DFT results

Compound	Symmetry	System	Method	Remark	Electron affinity [eV]
ScYRb2S4	-	(11-20)-oriented slab, approximately 8 Å thick, with Na on the outermost Rb sites	DFT-LDA	-	2.4
Zn2HgS3	-	(11-20)-oriented slab, thickness ≈ 8 Å, indices referred to the ordered cell, Se substituted for the outermost S	GGA-PBEsol	-	4.2
monoclinic CuLi5O4	C2/m	(100) slab, d_slab = 6.7 Å	HSE06 hybrid DFT	-	4.1
monoclinic Pb3SeTe2	C2/c	(010) slab, d_slab = 13.4 Å	HSE06 hybrid DFT	-	3.6
tetragonal Al2Ga2InN5	I4mm	(110) slab, d_slab = 6.4 Å	HSE12	-	3.3
CrGe2F6	P-1	sheet, 1 layer	HSE06 hybrid DFT	-	1.5
trigonal Al2YbGe2	P-3m1	(0001) slab, d_slab = 13.5 Å	MGGAC	4f levels left out	4.2
4H-AgI	P63mc	sheet, 3 layers	r2SCAN meta-GGA	-	3.8
tetragonal VNa2KSe4	I-42m	(100) slab, d_slab = 11.2 Å	GGA-PBEsol	-	4.6
triclinic CaSb2F12	P-1	isolated sheet, 2-layer	HISS+SOC	-	4.7
rhombohedral HgSnS2	R-3m	(11-20) slab, d_slab = 3.6 Å	GGA-PBEsol	-	3.8
monoclinic ordered InP0.6As0.4	C2	(100) slab, d_slab = 14.1 Å	HSE06 hybrid DFT	-	3.3
BiSeBr	-	As substituting for Se in a sheet, 1 in 12	HSE06 hybrid DFT	doubtful	5.8
MgCd4Se5	-	(010) film, about 9 Å thick ({110} on the underlying cubic axes), with Te for the outermost Se	GGA-PBEsol	-	3.9
tetragonal ordered Mg0.2Cd0.8O	I4/m	(001) slab, d_slab = 6.9 Å	HSE06 hybrid DFT	-	3.9
SrTeF6	C2/m	(010) surface, 9.5 Å film	mBEEF	-	3.3
tetragonal ordered Hg0.2Zn0.8Te	I-4m2	(100) slab, d_slab = 6.5 Å	WC	-	3.4
hexagonal CuCaSb	P63/mmc	(11-20) slab, d_slab = 4.4 Å	GAM	-	3.3
Cd3SSeTe	Cc	(010) surface, 7.5 Å film	DFT-LDA	-	4.4
Sr3NBi	P63/mmc	(11-20) surface, 10.9 Å film	HISS+SOC	-	2.5
hexagonal TlY2CsSe4	P-6m2	(11-20) slab, d_slab = 8.3 Å	r2SCAN meta-GGA	-	2.2
MnMg2Cl6	-	neutral Mn-on-Mg antisite in a sheet, 27-atom supercell	GGA-PBEsol	-	4.4
tetragonal NaFrH2	P4/nmm	(100) slab, d_slab = 9.0 Å	GGA-PBEsol	-	1.1
alpha-OsP4	P21/c	(010) surface, 9.3 Å film	r2SCAN+SOC	-	5.1